At the DD-PBE0 on HSE06 geometries level, W_{i} in ZB GaAs (charge +3, spin 3/2, about Td symmetry, nucleus: As with 4 Ga at 2.45 to 2.47 Å, 6.33 Å from the atom with the most spin, mean of 24 alike) shows a ⁷⁵As NQCC of 12.4 MHz and an atomic spin population (Voronoi partitioning) of 0.003 electrons.